Simulation summary

Compound; Symmetry; Case; Theory; Remark; Result
monoclinic ZrO2 with a fluorinated (001) face carrying bridging fluorine at an areal density of 7.5 nm⁻²; -; "surface Zr atom (bonded to 4 O and 2 F; 1.1 Å below the surface's top heavy atom; one of 4 alike)"; r2SCAN ΔSCF on r2SCAN+rVV10 geometries; "its lab check passed, but had no case like this; less sure for a transition metal in a compound"; "ΔE_B(Zr 3d5/2) relative to the substrate line 0.18 eV; Zr 3d5/2 CLS in the initial-state approximation, relative to the substrate peak -0.17 eV; relaxation contribution to the Zr 3d5/2 chemical shift with respect to the substrate peak 0.35 eV"
InGaZnO4 in the amorphous phase; -; "Ga atom (neighbours O at 1.85, 1.85 and 1.88 Å; nearest metal Zn at 2.69 Å; 1.95 Å from the defect) with the most spin in its sphere at an O vacancy (charge +1; the missing O was bonded to 1 In, 1 Ga and 1 Zn; nearest metals Zn at 1.9 Å, Ga at 2.0 Å, In at 2.6 Å, Ga at 2.6 Å and In at 2.9 Å)"; DFT (r2SCAN); "a learned potential made the glass; it may ionize in a larger cell; this form is never the stable one in HSE06"; "s-orbital spin population in the atom's PAW sphere 0.104 electrons; l = 1 projected spin population in the atom's PAW augmentation sphere 0.112 electrons; d-projected spin population within the atomic PAW sphere 0.007 electrons"
Pca2₁ ZrO2 with 6.25% Ti on the cation sites; -; uniform cation-plane-crossing switching path through Pbcm (oxygen crosses), (111) film, ε_biax = -3%, one quasirandom Zr30Ti2O64 cell; r2SCAN+rVV10; -; "saddle-point volume per cation site 31.90 Å^3; calculated band gap E_g (at the transition state) 3.60 eV"
gaseous CH3CFCH; -; -; ωB97M-V//ωB97X-D3(BJ); not checked against measurements; adiabatic electron affinity (anion is a weakly bound complex of fragments) 2.01 eV
the aqueous half-reaction [MoO(OH)4]⁻ + H2O + H⁺ + e⁻ ⇌ [Mo(OH)5(H2O)]⁻; -; -; ωB97M-V/SMD//B3LYP-D4 with 12 explicit outer waters; the method's mean absolute error on like measurements is 0.19 V; standard reduction potential E° versus the standard hydrogen electrode -0.38 V
the reaction H2* → 2 H* on Ir(111) precovered with 6.8 I per nm²; -; 1.03 nm² cell; harmonic transition-state theory on optB88-vdW//rev-vdW-DF2; "the same calculation in rev-vdW-DF2 missed its lab check on clean surfaces' barriers; getting through the layer probably has a higher barrier; no saddle was found on the path"; "log10 k_b (s⁻¹ per site, unit coverages) at 300 °C 12.4; log10 of the reactive sticking coefficient at 300 °C, neglecting site blocking by the layer -3.6"
A-La2O3; -; Ar_{i} diffusion, path: the lowest for long-range travel within one plane, charge 0; DFT-PBEsol; "a rival form or path lies close; not checked against measurements"; "lowest principal component of the activation elastic dipole tensor, transition state minus the orientation average of the ground state (positive if the crystal expands) -1.9 eV; ΔP_2 (ΔP_1 ≤ ΔP_2 ≤ ΔP_3), principal values of the saddle-point elastic dipole minus the orientation-averaged ground-state dipole, positive = expansive 7.3 eV; largest principal value of the saddle-point elastic dipole tensor relative to the orientationally averaged ground-state dipole tensor (positive for lattice expansion) 28.4 eV"
RP-structured Sr3Ti2O7; -; (001) film at +2% biaxial strain, space group Fmm2; r2SCAN+rVV10; "not checked against measurements; functionals give different space groups"; "average bond length d_av of Sr 2.701 angstrom; minimum Sr bond distance d_min 2.457 angstrom; effective coordination number (ECoN) of Sr 9.5; maximum displacement of strontium atoms from their ideal sites 0.09 angstrom; average bond length d_av of Ti 1.960 angstrom; minimum Ti bond distance d_min 1.912 angstrom"
unsupported (111) nanosheet comprising 5 cationic layers of orthorhombic Pca21-HfO2; -; polarization along c, HCl adsorbed on both sides, 1 per side per 45 Å² surface cell; one-shot HSE06 on r2SCAN+rVV10 orbitals and geometries; "not checked against measurements; includes the effect of the field from its faces' net charge"; "slab energy in excess of the bulk crystal and free HCl at 0 K, divided by the total area of both surfaces 0.738 J m⁻²; E_form from bulk monoclinic P21/c and free molecular HCl at 0 K 278.9 meV per cation; E_ads per HCl on the clean slab (negative if exothermic) -1.733 eV"
gaseous MnO(OH)2; -; name: dihydroxooxomanganese; ωB97M-V//ωB97X-D3(BJ); -; E(anion, optimized) − E(anion, neutral geometry) -0.90 eV
the gas-phase dissociation NHSiMe3 → (CH3)2SiNH + CH3; -; parent molecule: trimethylsilylaminyl radical; B2GP-PLYP-D3(BJ)//ωB97X-D3(BJ); not checked against measurements; energy required to break the bond at T = 0 K 1.70 eV
θ-TaN; P-6m2, #187; Ir at the Ta position (IrTa); DFT (r2SCAN); "a doubtful electronic state; not checked against measurements"; "lowest eigenvalue of the elastic dipole tensor (positive for lattice expansion) 2.5 eV; middle principal value of the elastic dipole tensor P_ij (positive = expands the crystal) 2.5 eV; largest eigenvalue of the defect force-dipole tensor (positive when the defect expands the lattice) 3.9 eV"
uncovered (0001) face of ruthenium; -; Zr atom (bonded to 3 N and 5 C) of intact adsorbed ZrCp(NMe2)3, adsorbed at an areal density of 0.99/nm²; r2SCAN ΔSCF on r2SCAN+rVV10 geometries; "its lab check passed, but had no case like this; its calibration, in a metal, may not carry over; less sure for a transition metal in a compound"; Fermi-referenced Zr 3d5/2 XPS binding energy calibrated to a single measured peak 180.49 eV
O-vacancy defect near the interface of an amorphous Al2O3 film on amorphous SiO2; -; z = 5.2 Å into a-Al2O3 (z = 0 at interface 1), bonding neighbors: 4 Al; hybrid DFT (HSE06); "one site in one model; the glass itself may hold the carrier; not converged with the cell's size; this method missed its lab check"; "E_t − E_v (0/-2), a-Al2O3 5.05 eV; E_C − E_t (0/-2, a-Al2O3) 0.39 eV; E_t − E_v (0/-2), a-SiO2 5.56 eV; E_C − E_t (0/-2, a-SiO2) 1.91 eV"
fluorinated β-Ga2O3(010), θ(F) = 11.6 nm⁻²; -; reaction Ga* + 3 F* + CH3SH(g) → Ga vacancy + GaF2(SCH3)(g) + HF(g) at a top Ga atom (originally bonded to 3 F and 2 O), 1.37 nm^2 surface supercell; HSE06-D3(BJ)//r2SCAN+rVV10; "r2SCAN+rVV10 missed its lab check on which materials etch; the surface is metastable, as it has a lower form"; overall energy of reaction per atom etched 4.00 eV
Si-site-doped SiGe (F-43m) with 8.7×10²⁰ Sb atoms per cm³ (3.7% of that sublattice); -; long-range-ordered alloy, regularly spaced neutral dopants, constrained to the pristine r2SCAN cell, no SO coupling; DFT (r2SCAN); not checked against measurements; no. of mobile electrons per dopant atom 1